First-principles data

[r2SCAN+D3(BJ)] Hf2STe3 (C2/m, #12), +3% biaxial strain in the (100) plane, other dimensions held (remark: doubtful: the result may have an error that comes from the set-up or the analysis): longest distance from Hf to its first shell of neighbours = 2.940 Å
[PBEsol+D3] CO2 (P42/mnm, #136), at 1 GPa (remark: doubtful): hole mass (harmonic mean over directions) = 2.610 m_e
[DFT-LDA] Ga3Al2PSb4 (R3m, #160) (remark: doubtful: it includes the strain energy of another functional's geometry): energy of formation = -0.14 eV/atom
[WC] Li7TaO6 (R3, #146): computed smallest direct gap = 4.719 eV
[DFT (PBEsol)] Rb2CaHgF6 (Fm-3m, #225): density = 4.827 g/cm³, mean distance to the nearest neighbour = 2.406 Å, lattice constant a = 8.976 Å, mean distance from the Ca site to its 6 nearest neighbours = 2.204 Å
[DFT (r2SCAN)] Ti3Ni3PtP4 (Cm, #8): hole mass (harmonic mean over directions) = 1.109 m_e
[PET-OMAD-S (machine-learned potential)] Nb4HgC2As (P-6m2, #187): bulk modulus = 177 GPa
[DFT-LDA] Sn2Se3Te (P3m1, #156) (remark: doubtful: it includes the strain energy of another functional's geometry): energy of formation = -0.12 eV/atom
[hybrid DFT (HSE06)] MgMnSe2 (P-4m2, #115), at 1.5 GPa: largest spin moment on one atom = 4.478 μB
[DFT (PBEsol)] Nb8Re (I4/mmm, #139), at 16 GPa: volume = 15.9 Å³/atom
[DFT (PBEsol)] CsNaPdSi2 (P-6m2, #187): bulk modulus = 23 GPa
[vdW-DF-C09] NbCr4Mo2 (R-3m), on the lattice of VCr4Mo2: density of states within about 0.2 eV of the Fermi level = 0.616 states/eV per atom
[r2SCAN+rVV10] C12H24N2S2 (P-1, #2): computed smallest direct gap = 2.248 eV
[hybrid DFT (HSE06)] Pb2STe (Fddd, #70), I-4m2 order: energy relative to the I41/amd order = 0.000 meV/atom
[DFT (r2SCAN)] Pb2HfS4 (Pbam, #55): bulk modulus = 30 GPa
[PET-MAD-S 1.6 (machine-learned potential)] B2AsBi (R3m): volume = 17.1 Å³/atom
[DFT (r2SCAN)] Hf4MoSi3 (I4/mcm), +1.6% biaxial strain in the (110) plane: lattice constant a = 10.34 Å, lattice constant c = 5.270 Å, density = 10.55 g/cm³, mean distance to the nearest neighbour = 2.675 Å, shortest distance from Hf to its first shell of neighbours = 2.724 Å, longest distance from Hf to its first shell of neighbours = 3.433 Å
[WC] LiHfCoGe (F-43m, #216), on the lattice of LiHfIrGe: largest spin moment on one atom = 0.000 μB
[OFR2] W2CoCuAl4 (R-3m), on the lattice of Ti2CoCuAl4: density of states within about 0.2 eV of the Fermi level = 0.717 states/eV per atom
[DFT (r2SCAN)] KNi2Se2 (I4/mmm, #139), on the lattice of KNi2S2: density of states within about 0.2 eV of the Fermi level = 0.981 states/eV per atom, shear modulus (Hill average) = 26.16 GPa, Young's modulus (Hill average) = 70.66 GPa, elastic constant C11 = 126.1 GPa, elastic constant C12 = 61.70 GPa, elastic constant C13 = 65.38 GPa
[r2SCAN+D3(BJ)] C2N4O4Se3 (C2/c): volume = 15.9 Å³/atom
[GW (G0W0 from r2SCAN)] CsKO2 (C2/c, #15): computed band gap = 3.90 eV
[DFT (r2SCAN)] Ba2MnWO6 (I4/mmm) (remark: not the ground state): elastic Debye temperature = 418.1 K
[MS-PBEl] NbS (P63/mmc, #194), started as wurtzite: energy of formation = -0.34 eV/atom